When CsRb₃Mg₄Bi₄ (space group I4mm) is calculated with MACE-MPA-0 (machine-learned potential), the G_VRH is 11.07 GPa, the Hill Young's modulus EH is 27.58 GPa, the highest Γ-point phonon frequency of the simulation cell is 220.1 cm^-1, the CsMgBi–RbMgBi mixing energy (P4/nmm endmembers as reference) is 2.030 meV per atom, the Poisson's ratio νH in the Hill approximation is 0.245 and the longitudinal wave velocity of the polycrystalline aggregate is 2.599 km s⁻¹.
When HgCd₂S₂Se (space group Imm2) is calculated with DFT (PBEsol), the G_VRH is 16.09 GPa, the Hill Young's modulus EH is 44.18 GPa, the Poisson's ratio νH in the Hill approximation is 0.373, the longitudinal wave velocity of the polycrystalline aggregate is 3.631 km s⁻¹ and the transverse wave speed cT in a polycrystalline solid is 1.635 km s⁻¹.
When Ca2LaBiO6 (space group R-3) is calculated with SevenNet-l3i5 (machine-learned potential), the G_VRH is 52.01 GPa, the Hill Young's modulus EH is 132.8 GPa, the c11 is 186.4 GPa, the c12 is 82.40 GPa, the c13 is 55.54 GPa and the c33 is 147.2 GPa.
We ran PET-OMAD-S (machine-learned potential) on In₃AlSbP₃ (space group Pm) and found that its G_VRH is 24.93 GPa, its Hill Young's modulus EH is 65.68 GPa, its highest Γ-point phonon frequency of the simulation cell is 383.0 cm^-1, its Poisson's ratio νH in the Hill approximation is 0.318, its empirically estimated Vickers hardness is 3.764 GPa and its longitudinal wave velocity of the polycrystalline aggregate is 4.463 km s⁻¹.